We ran PBEsol on ZnKRbTe (F-43m, No. 216) and found that its mass density is 3.748 g/cm³, its ⟨dNN⟩ is 3.575 Å, its unit cell dimension a is 8.256 Å and its Zn-site bond length averaged over the 8 nearest neighbours is 3.575 Å.
When ScSi2 (I4_1/amd, No. 141) is calculated with r2SCAN, the mass density is 3.243 g/cm³, the ⟨dNN⟩ is 2.503 Å, the unit cell dimension a is 3.715 Å, the unit-cell parameter c is 15.01 Å and the Sc-site bond length averaged over the 12 nearest neighbours is 2.978 Å.
When Si24H56BiI9N4 (P-1, No. 2) is calculated with PBEsol, the mass density is 2.015 g/cm³, the ⟨dNN⟩ is 1.569 Å, the unit-cell parameter c is 16.96 Å and the d_avg (Si site to first-shell neighbours) is 1.498 Å.
We ran PBEsol on Mn2AlGa (P4/mmm) and found that its mass density is 6.734 g/cm³, its ⟨dNN⟩ is 2.591 Å, its unit cell dimension a is 3.805 Å, its unit-cell parameter c is 3.518 Å and its Al-site bond length averaged over the 12 nearest neighbours is 2.624 Å.
We ran r2SCAN on Ga3In2N2Sb3 (R3m, No. 160) and found that its mass density is 5.913 g/cm³, its ⟨dNN⟩ is 2.361 Å, its unit cell dimension a is 4.000 Å, its unit-cell parameter c is 50.58 Å and its N-site bond length averaged over the 4 nearest neighbours is 2.281 Å.
We ran HSE06 on KAuS2O8 (P-1) and found that its mass density is 3.945 g/cm³, its ⟨dNN⟩ is 1.619 Å and its unit cell dimension a is 4.331 Å.
When MoTiCN (R3m, No. 160) is calculated with r2SCAN, the mass density is 7.026 g/cm³, the ⟨dNN⟩ is 2.124 Å, the unit cell dimension a is 3.035 Å, the unit-cell parameter c is 15.10 Å and the Ti-site bond length averaged over the 6 nearest neighbours is 2.130 Å.
We ran PBEsol on MnMoGe (P-62m, No. 189) and found that its mass density is 9.170 g/cm³, its ⟨dNN⟩ is 2.454 Å, its unit cell dimension a is 6.480 Å, its unit-cell parameter c is 3.339 Å and its Mo-site bond length averaged over the 11 nearest neighbours is 2.710 Å.
When As6WO12 (R-3) is calculated with HSE06, the mass density is 4.294 g/cm³, the ⟨dNN⟩ is 1.801 Å, the unit cell dimension a is 10.86 Å, the unit-cell parameter c is 9.383 Å and the As-site bond length averaged over the 7 nearest neighbours is 2.629 Å.
We ran PBEsol on SnInPd4Mn2 (R-3m, No. 166) (spins alternating (10-10) planes) and found that its mass density is 10.12 g/cm³ and its ⟨dNN⟩ is 2.726 Å.
We ran r2SCAN on CdZn2Mg2Se4Te (Cm, No. 8) (Cm order with 50% unlike pairs) and found that its mass density is 4.591 g/cm³, its ⟨dNN⟩ is 2.532 Å, its unit cell dimension a is 34.70 Å, its lattice constant b is 4.207 Å, its unit-cell parameter c is 7.305 Å and its conventional unit cell angle β is 93.84 deg.
We ran r2SCAN on Co3VB2 (P6/mmm, No. 191) and found that its mass density is 7.415 g/cm³, its ⟨dNN⟩ is 2.109 Å, its unit cell dimension a is 4.736 Å, its unit-cell parameter c is 2.875 Å and its V-site bond length averaged over the 20 nearest neighbours is 2.770 Å.
When ZnCdSe2 (P3m1, No. 156) is calculated with r2SCAN, the mass density is 5.401 g/cm³, the ⟨dNN⟩ is 2.516 Å, the unit cell dimension a is 4.158 Å, the unit-cell parameter c is 27.58 Å and the Se-site bond length averaged over the 4 nearest neighbours is 2.562 Å.
When V4Nb (R-3m) is calculated with r2SCAN, the mass density is 6.906 g/cm³, the ⟨dNN⟩ is 2.590 Å, the unit cell dimension a is 4.297 Å, the unit-cell parameter c is 13.38 Å and the Nb-site bond length averaged over the 8 nearest neighbours is 2.667 Å.
We ran r2SCAN on TiHfSb (P-62m, No. 189) and found that its mass density is 9.586 g/cm³, its ⟨dNN⟩ is 2.797 Å, its unit cell dimension a is 7.302 Å, its unit-cell parameter c is 3.918 Å and its Sb-site bond length averaged over the 9 nearest neighbours is 2.859 Å.
When Cd2Hg3S2Te3 (Cm) is calculated with r2SCAN, the mass density is 6.772 g/cm³, the ⟨dNN⟩ is 2.673 Å, the unit cell dimension a is 23.21 Å, the lattice constant b is 4.461 Å, the unit-cell parameter c is 6.259 Å and the conventional unit cell angle β is 105.5 deg.